Simulation summary

LaB3O6 (space group R3); HSE06 (remark: without LO-TO splitting); highest Γ-point phonon frequency: 1081 cm⁻¹
Na2MgF4 (space group I4/mmm); r2SCAN+rVV10; total magnetic moment per atom: 0.00 Bohr magnetons per atom
Rb4ZnFe2GeS8 (space group P2); r²SCAN; total magnetic moment per atom: 0.00 Bohr magnetons per atom
BaZnPF (space group P4/nmm); r²SCAN; total magnetic moment per atom: 0.00 Bohr magnetons per atom
Cs2LiScCl6 (space group Fm-3m); DD-r2SCANH with spin-orbit coupling; smallest vertical gap relative to the band gap Eg, both from DD-r2SCANH: 0.00 eV
ReOF5 (space group P-1), scheme: MBD-FI, parts: molecules; PBE+MBD-FI; PBE+MBD-FI volume per atom: 16.02 Å3/atom; lattice energy E_latt (PBE+MBD-FI): 38.5 kJ/mol
CsSrCrUO6 (space group F-43m); r²SCAN; ΔHf: -2.82 eV per atom
Th2Ru5B4 (space group Fmmm); r²SCAN; cell volume per atom: 14.1 Å3/atom
OsPS (space group P21/c); r²SCAN; total magnetic moment per atom: 0.00 Bohr magnetons per atom
Pt2CuZn (space group P4/mmm); r²SCAN; ΔHf: -0.41 eV per atom
Na5Fe3O8 (space group P2/m); r2SCAN+U; D_calc: 3.98 g/cm3; electronic DOS g(EF): 0.19 per eV per atom
Nb2As (space group P6_3/mmc); GGA-PBE; cell volume per atom: 18.1 Å3/atom